Simulation summary

La2 Mo1 O6 (space group Ccce) by r2SCAN meta-GGA => bulk modulus 104 GPa
As4 Ba2 Mo1 V3 (space group P4/nmm) by r2SCAN meta-GGA => theoretical energy band gap 0.0 eV
hafnium(III) nitride(101̄0) slab (space group P6₃/mmc) by r2SCAN meta-GGA => E_surf 2.0 J m⁻²
MgHf3Mo (space group P3) by r2SCAN meta-GGA => crystallographic density Dx 10.39 g cm⁻³, decomposition energy (negative if stable) 28 meV atom⁻¹, DOS(EF) 0.54 per eV per atom